DFT results

According to r²SCAN, monoclinic Y8IrCu2 (No. 12) has a magnetic moment per atom of 0.06 μB/atom. At the r²SCAN level, FeNi6Zn (P4/mmm) shows a magnetic moment per atom of 0.81 μB/atom. According to r2SCAN+rVV10, monoclinic MnIn2AlSe6 (No. 15) has a magnetic moment per atom of 0.40 μB/atom. According to r²SCAN, orthorhombic La5Au2C2 (No. 55) has a magnetic moment per atom of 0.09 μB/atom. At the r2SCAN+rVV10 level, monoclinic Tl3BiPu2Se6 (No. 12) shows a magnetic moment per atom of 0.00 μB/atom. According to r²SCAN, Ca5In3 (I4/mcm) has a magnetic moment per atom of 0.01 μB/atom. According to r²SCAN, O3-NaVS2 (No. 166) has a magnetic moment per atom of 0.50 μB/atom. At the r2SCAN+rVV10 level, tetragonal RbBaNpS4 (No. 107) shows a magnetic moment per atom of 0.00 μB/atom. According to r²SCAN, tetragonal La4IrIn3 (No. 123) has a magnetic moment per atom of 0.02 μB/atom. At the r²SCAN level, rhombohedral Zr2PtAl3 (No. 166) shows a magnetic moment per atom of 0.00 μB/atom. According to r2SCAN+U, monoclinic Y2MnCrO6 (No. 14) has a magnetic moment per atom of 0.00 μB/atom. At the r²SCAN level, MoMnRhGe (F-43m) shows a magnetic moment per atom of 0.53 μB/atom. At the r2SCAN+rVV10 level, RbCaRuCl6 (P312) shows a magnetic moment per atom of 0.00 μB/atom. According to r²SCAN, Mn5Al (Cmmm) has a magnetic moment per atom of 0.00 μB/atom. According to r²SCAN, Ni5Pd4 (I4/mmm) has a magnetic moment per atom of 0.61 μB/atom. At the r2SCAN+U level, monoclinic Cu3Mn(PO4)4 (No. 6) shows a magnetic moment per atom of 0.17 μB/atom.